| compound | system | theory | remark | vibrational frequency of O in the fixed host (lowest of three modes) [cm⁻¹] | vibrational frequency of O in the fixed host (middle of three modes) [cm⁻¹] | vibrational frequency of O in the fixed host (highest of three modes) [cm⁻¹] |
|---|---|---|---|---|---|---|
| atomic O on the Si-terminated C49-TiSi2(021) surface | axes a < c < b, the most weakly bound atom of an adsorbed layer of 4.9 O atoms/nm² (4 per cell), with the others left on the surface, most stable site | rev-vdW-DF2 | the real surface would probably be partly covered by its own adatoms | 355 | 404 | 529 |
| atomic O on the Si-terminated ZrSi2(021) surface | axes c < a < b, 1.6 O atoms/nm², most stable site | rev-vdW-DF2 | - | 304 | 337 | 574 |
| subsurface interstitial O under the Si-terminated hexagonal MoSi2(10-11) surface | the most weakly bound atom of an adsorbed layer of 9.8 O atoms/nm² (7 per cell), with the others left on the surface, most stable site 2.15 to 4.3 Å deep | rev-vdW-DF2 | the layer reconstructs the surface, and other reconstructions may be lower | 297 | 469 | 679 |
| additional O atom in a-W2C | most stable position in a single cell, tungsten neighbors at 2.02, 2.05, 2.09 and 2.16 Å | r²SCAN | a most stable site has a host atom moved to another place, and a lower one may have been missed; a learned potential made the glass | 373 | 516 | 636 |
| additional O atom in a-Ni50Ta50 | single cell, lowest-energy configuration, local environment Ta (2.13, 2.21, 2.22, 2.25, 2.25, 2.27 Å) | r²SCAN | a learned potential made the glass | 360 | 404 | 473 |
| additional O atom in a-Ir45Ta55 | one cell, deepest site, nearby atoms: Ta (2.10, 2.12, 2.16, 2.23, 2.50 Å) | r²SCAN | a most stable site has a host atom moved to another place, and a lower one may have been missed; a learned potential made the glass | 258 | 414 | 527 |
| interstitial oxygen just below the aluminum-terminated (100) surface of NiAl | oxygen overlayer of 4.5 atoms/nm² (3 per cell), most loosely bound atom at its most stable interstitial site 2.15–4.3 Å deep, others left adsorbed | rev-vdW-DF2 | the layer reconstructs the surface, and other reconstructions may be lower; metastable, as a structure with a displaced host atom lies lower | 318 | 435 | 689 |